interstitial H near the SiO₂/GaN(11̄00) interface, site in a-SiO₂ at 4.6 Å from interface no. 1, bound to 1 O in the +1 state and to 1 Si in the -1 state by TASK (remark: one site in one model; one charge is only metastable; its depth differs with its charge; the same calculation in HSE06 missed its lab check) → +1/0 CTL relative to the GaN VBM 3.64 eV
single H atom inserted into amorphous Ta₇₅Si₂₅, individual cell, highest-lying saddle on the easiest path for long-range transport, Ta at 1.85, 1.89, 1.91 Å, zero-point vibrational energy omitted by r²SCAN (remark: this method missed its lab check on diffusion barriers; for H in metallic glasses such barriers are mostly above the measured ones; a learned potential made the glass) → activation energy Qp for permeation from gaseous H₂ on a per-atom basis 0.08 eV, diffusion barrier 0.54 eV
reaction NO* → N* + O* on Al/Cu-terminated θ-CuAl2(101) by harmonic transition-state theory on rev-vdW-DF2 (remark: this method missed its lab check on barriers) → base-10 logarithm of the forward reaction rate constant in s⁻¹ at 200 °C 12.6, base-10 logarithm of the forward reaction rate constant in s⁻¹ at 300 °C 12.7, base-10 logarithm of the forward reaction rate constant in s⁻¹ at 400 °C 12.7
AlN, lithium substituting for aluminum neighboring hafnium substituting for aluminum, charge 0, spin 1/2, about C1 symmetry, nucleus: Al with 4 N at 1.87 to 1.91 Å, 1.91 Å from the atom with the most spin by PBEsol on HSE06 geometries → ²⁷Al CQ 4.73 MHz, net spin within the atom's Voronoi cell 0.002 electrons